Task: estimate the PBEsol result for tetragonal InNi₂Pd (space group P4/mmm).
Answer: softest optical mode frequency at q = 0 (negative if unstable) 119.5 cm^-1

Q: What does r2SCAN give for tetragonal AlInCu₂S₄ (space group I-42m) (-4.5% uniaxial strain along [001])?
A: The softest optical mode frequency at q = 0 (negative if unstable) is 70.63 cm^-1.

Task: estimate the r2SCAN result for tetragonal Cu₂RuSc₂ (space group I4/mmm).
Answer: softest optical mode frequency at q = 0 (negative if unstable) 121.8 cm^-1

Q: What does PET-OMAD-S (machine-learned potential) give for MgHg4SeTe4 (space group Imm2)?
A: The softest optical mode frequency at q = 0 (negative if unstable) is 11.31 cm^-1.

Task: estimate the PBEsol result for tetragonal ZnCd₂MgTe₄ (space group I-4).
Answer: softest optical mode frequency at q = 0 (negative if unstable) 39.72 cm^-1

Q: What does r2SCAN+D3(BJ) give for rhombohedral LaHBrI (space group R3m) (at 1 GPa)?
A: The softest optical mode frequency at q = 0 (negative if unstable) is 84.75 cm^-1.

Q: What does r2SCAN give for tetragonal SiSe₂ (space group I-42d) (+3.6% biaxial strain in the (001) plane)?
A: The softest optical mode frequency at q = 0 (negative if unstable) is 68.86 cm^-1, the lattice thermal conductivity at room temperature, averaged over x, y and z is 7.034 W/(m K), the phonon thermal conductivity κ_ph in the plane normal to c at room temperature is 6.896 W/(m K), the lattice thermal conductivity parallel to c (300 K) is 7.308 W/(m K) and the isotopically pure lattice thermal conductivity κ_pure at room temperature, averaged over x, y and z is 7.367 W/(m K).

Task: estimate the PBEsol result for orthorhombic ZnW₂Ti₃ (space group Cmmm).
Answer: softest optical mode frequency at q = 0 (negative if unstable) 109.5 cm^-1, e-ph coupling constant 0.633 and electron mean free path at room temperature 3.451 nm

Task: estimate the PBEsol result for ramsdellite TiO2 (space group Pnma) (at 10 GPa).
Answer: softest optical mode frequency at q = 0 (negative if unstable) 100.8 cm^-1

Q: What does PET-OMat-S (machine-learned potential) give for monoclinic V₂MgO₆ (space group C2/m) (-2.4% biaxial strain in the (010) plane, other dimensions held)?
A: The softest optical mode frequency at q = 0 (negative if unstable) is 106.7 cm^-1.

Task: estimate the r2SCAN result for rhombohedral Ni₃C (-1% biaxial strain in the (10-10) plane).
Answer: softest optical mode frequency at q = 0 (negative if unstable) 131.4 cm^-1

Q: What does PET-MAD-S 1.6 (machine-learned potential) give for orthorhombic B₄PAsSb₂ (space group Pmm2) (at 2 GPa)?
A: The softest optical mode frequency at q = 0 (negative if unstable) is 113.7 cm^-1.

Q: What does r2SCAN give for monoclinic Cu₂Lu₂Sr₂Se₃S₃ (space group Cm)?
A: The softest optical mode frequency at q = 0 (negative if unstable) is 52.47 cm^-1, the mean electronic dielectric constant ε_∞ is 6.388 and the static refractive index n(0) averaged over directions is 2.527.

Q: What does PET-OMat-S (machine-learned potential) give for LiGeP (space group R3m)?
A: The softest optical mode frequency at q = 0 (negative if unstable) is 175.7 cm^-1, the lattice thermal conductivity at room temperature, averaged over x, y and z is 3.945 W/(m K), the phonon thermal conductivity κ_ph in the plane normal to c at room temperature is 5.055 W/(m K), the lattice thermal conductivity parallel to c (300 K) is 1.726 W/(m K) and the isotopically pure lattice thermal conductivity κ_pure at room temperature, averaged over x, y and z is 4.037 W/(m K).

Q: What does r2SCAN give for tetragonal WCaO₄ (+1% uniaxial strain along [001])?
A: The softest optical mode frequency at q = 0 (negative if unstable) is 82.75 cm^-1, the mean electronic dielectric constant ε_∞ is 3.587, the static refractive index n(0) averaged over directions is 1.894 and the optical birefringence (extraordinary minus ordinary) is 0.013.
As measured, unstrained WCaO4 (I41/a) has an electronic permittivity of 3.4 (in the basal plane) and a refractive index of 1.94 (at 420 nm). As measured, unstrained WCaO4 (scheelite, I41/a) has a size of the birefringence of 0.017 (at 589 nm).

Task: estimate the LDA result for ZnGa2S4 (space group P-42m).
Answer: softest optical mode frequency at q = 0 (negative if unstable) 94.92 cm^-1